{"compound": "delafossite PtCoO₂", "system": "Si replacing Co, 1 in 7", "method": "DFT (PBEsol)", "substitution energy [eV]": -3.21}
{"compound": "rhombohedral CrSiTe₃ (chromium silicon telluride)", "space_group": "R3̄, No. 148", "system": "Ge replacing Si, 1 in 6", "method": "SevenNet-0+D3(BJ) (machine-learned potential)", "substitution energy [eV]": 0.11}
{"compound": "hexagonal ScAgGa", "space_group": "P6₃/mmc, No. 194", "system": "Ta replacing Sc, 1 in 12", "method": "optPBE-vdW", "remark": "doubtful: it includes the strain energy of another functional's geometry", "substitution energy [eV]": 1.51}
{"compound": "tetragonal V₂Te", "space_group": "P4/nmm, No. 129", "system": "S replacing Te, 1 in 8", "method": "r2SCAN+SOC", "remark": "doubtful: it includes the strain energy of another functional's geometry", "substitution energy [eV]": -1.65}
{"compound": "triclinic W₃ReSSe₇", "space_group": "P1, No. 1", "system": "vanadium replacing W (next to 2 S and 4 Se), 1 in 6", "method": "rVV10", "remark": "doubtful: the cell's symmetry or starting geometry may have kept it from a lower structure", "substitution energy [eV]": -0.73}
{"compound": "Cd5HgS6", "space_group": "P2", "system": "Bi substituting for S (next to 4 Cd), 1 in 12", "method": "PET-OMat-S (machine-learned potential)", "substitution energy [eV]": 2.75}
{"compound": "MgScAu2Si2", "space_group": "Amm2", "system": "Sn substituting for Si, 1 in 8", "method": "DFT (r2SCAN)", "substitution energy [eV]": 0.59}
{"compound": "orthorhombic Ga₃Al₅P₈", "space_group": "Amm2, No. 38", "system": "Sn replacing Ga (site 2 of 2), 1 in 6", "method": "DFT (PBEsol)", "remark": "doubtful", "substitution energy [eV]": 1.58}
{"compound": "Mg7In2Ga2", "space_group": "C2/m", "system": "Pb substituting for In, 1 in 6", "method": "DFT (PBEsol)", "substitution energy [eV]": 0.10}
{"compound": "tetragonal BaH₅O₃Cl", "space_group": "P4/nmm, No. 129", "system": "Lu replacing Ba, 1 in 4", "method": "SG4", "remark": "doubtful: it includes the strain energy of another functional's geometry", "substitution energy [eV]": 2.75}
{"compound": "Ga7AlP6As2", "space_group": "Cmm2", "system": "Te substituting for As, 1 in 4", "method": "DFT (PBEsol)", "substitution energy [eV]": 1.20}
{"compound": "triclinic Ca₄Cu", "space_group": "P1̄, No. 2", "system": "Li replacing Cu, 1 in 6", "method": "PET-OMAD-S (machine-learned potential)", "remark": "doubtful", "substitution energy [eV]": 0.41}